According to r2SCAN+rVV10, the 180° DW on (101̄0) in wurtzite-type GaN (IDB*, zigzag orientation, biaxial strain ε = +1% in the plane normal to [0001]) (remark: not checked against measurements) has a wall energy of 322.8 mJ/m², a barrier for the whole wall to move one step of 513.6 mJ/m², a field that removes the barrier for the whole wall to move at 0 K of 26 MV/cm and a change in polarization across the wall of 260.7 μC/cm².

According to HSE06 on r2SCAN+rVV10 geometries, the 180° domain wall on (100) in polar orthorhombic (Pca21) Hf₀.₅Zr₀.₅O₂ (with the tetragonal pattern kept and the polar layers in register, cations ordered in planes that alternate along c, at -1% biaxial strain across the polar axis) (remark: not checked against measurements; the cell's two walls differ) has a wall energy of 220.9 mJ/m² and a barrier for the whole wall to move one step (with oxygen staying in its cation tetrahedron) of 91.4 mJ/m².

At the HSE06 on r2SCAN+rVV10 geometries level, the 180° domain wall on (010) in polar orthorhombic (Pca21) ZrO2 (with the tetragonal pattern reversed and the polar layers in register, which is locally Pbca, strained across the polar axis by -1.5% along a and 0% along b) (remark: not checked against measurements) shows a wall energy of -16.7 mJ/m² and a barrier for the whole wall to move one step (with oxygen staying in its cation tetrahedron) of 393.9 mJ/m².

According to LDA on r2SCAN+rVV10 geometries, the 180° DW on (112̄0) in wurtzite-type Al₀.₇₉₂Sc₀.₂₀₈N (armchair inversion domain boundary, single random configuration of 240 sites) (remark: not checked against measurements) has a wall energy of 254 mJ/m² and a mean barrier for the wall to move one step, held flat of 210 mJ/m².

At the PBEsol on r2SCAN+rVV10 geometries level, the 180° domain wall on (10-10) in wurtzite Ga0.565Sc0.435N (the zigzag inversion boundary IDB*, one random arrangement of 216 sites) (remark: not checked against measurements) shows a wall energy of 187 mJ/m² and a mean barrier for the wall to move one step, held flat of 224 mJ/m².

According to r2SCAN+rVV10, the 180° DW on (213̄0) in wurtzite-type ZnO (kinked IDB*, kink spacing 2½ cells, migrating by kink motion, -1% biaxial strain perpendicular to the polar axis) (remark: not checked against measurements) has a wall energy of 224 mJ/m², a barrier for the whole wall to move one step of 102.2 mJ/m², a field that removes the barrier for the whole wall to move at 0 K of 19 MV/cm and a change in polarization across the wall of 179.4 μC/cm².

At the PBEsol level, the 180° domain wall on (010) in polar orthorhombic (Pca21) HfO₂ (polar layers offset by ½ cell, tetragonal pattern unchanged, biaxial strain -3% in the plane normal to the polar axis) (remark: not checked against measurements) shows a wall energy of 437.3 mJ/m², a barrier for the whole wall to move one step (with oxygen staying in its cation tetrahedron) of 103.9 mJ/m² and a change in polarization across the wall (with oxygen staying in its cation tetrahedron) of 127.2 μC/cm².

At the HSE06 on r2SCAN+rVV10 geometries level, the 180° domain wall on (112̄0) in R3c LiTaO₃ (Y domain wall, εxx = εyy = -1% with z along the polar axis) (remark: not checked against measurements) shows a wall energy of 78.1 mJ/m² and a barrier for the whole wall to move one step of 21.8 mJ/m².